Compound & Symmetry & Functional & Result \\
\hline
rhombohedral CdCl$_6$Na$_2$Sn & #146 & r²SCAN+rVV10 & valence-band hole effective mass within the ab plane 3.0 m_e; hole effective mass along c 1.6 m_e \\
monoclinic MoN$_3$Ra & #12 & r2SCAN meta-GGA & hole effective mass at 6° from the normal to the bc plane 2.0 m_e; hole mass along the b-axis 2.2 m_e; m$_h$* (6° from c) 3.1 m_e \\
Cs3Au3Bi2 & R-3m & r²SCAN+rVV10 & valence-band hole effective mass within the ab plane 0.63 m_e; hole effective mass along c 0.47 m_e \\
trigonal AuBr$_8$Ga$_2$Rb & #147 & r²SCAN+rVV10 & valence-band hole effective mass within the ab plane 4.2 m_e; hole effective mass along c 3.8 m_e \\
triclinic F$_2$O$_4$V$_3$ & #2 & r²SCAN+U & hole effective mass at 9° from [101] 2.4 m_e; hole effective mass at 17° from [10$\bar{1}$] 4.2 m_e; hole effective mass m$_h$* at 10° from the b* axis 7.6 m_e \\
monoclinic Br$_3$Cs$_2$HgI & #11 & r²SCAN+rVV10 & hole mass along the b-axis 1.2 m_e; hole effective mass along a* 5.3 m_e; hole effective mass along c 6.1 m_e \\
ilmenite-type CuO$_3$V & #148 & r2SCAN meta-GGA & valence-band hole effective mass within the ab plane 4.2 m_e; hole effective mass along c 4.9 m_e \\
rhombohedral Br$_8$MnNa$_3$Tl$_3$ & #166 & r²SCAN+U+rVV10 & valence-band hole effective mass within the ab plane 2.0 m_e; hole effective mass along c 0.37 m_e \\
orthorhombic BaNd$_2$O$_{10}$Ti$_3$ & #63 & r2SCAN meta-GGA & a-axis hole effective mass 0.69 m_e; hole effective mass along c 5.2 m_e \\
Cs3RbCd2Cl8 & P-3m1 & r²SCAN+rVV10 & valence-band hole effective mass within the ab plane 3.3 m_e; hole effective mass along c 12 m_e \\
HgGaAlSe4 & I-4 & r²SCAN+rVV10 & valence-band hole effective mass within the ab plane 0.74 m_e; hole effective mass along c 0.79 m_e \\
alpha-O$_5$Te$_2$Tl$_2$ & - & r²SCAN+rVV10 & hole effective mass at 8° from the normal to the bc plane 1.3 m_e; m$_h$* (8° from c) 2.0 m_e; hole mass along the b-axis 5.0 m_e \\
Ba2AlS4 & P-1 & r²SCAN+rVV10 & effective mass of holes at 3° to the b-axis 0.98 m_e; hole effective mass at 3° from the normal to the bc plane 1.5 m_e \\
rhombohedral Br$_{12}$PdY$_7$ & #148 & r²SCAN+rVV10 & valence-band hole effective mass within the ab plane 6.4 m_e; hole effective mass along c 2.3 m_e \\
monoclinic Cs$_2$F$_6$RbSm & #14 & r2SCAN meta-GGA & hole mass along the b-axis 13 m_e; a-axis hole effective mass 14 m_e; m$_h$* (⊥ ab plane) 18 m_e \\
orthorhombic AgCuS$_3$Zr & #62 & r2SCAN meta-GGA & hole mass along the b-axis 0.35 m_e; a-axis hole effective mass 0.86 m_e \\